DFT results

LDA predicts that the (101) face of WGe₂ in I4/mmm (9.2 Å film) has a DOS near EF (about ±0.2 eV) of 0.422 states/eV per atom.

r2SCAN gives Ti₂PtSiGe in Pmc2₁ an average volume per atom of 15.2 Å3/atom.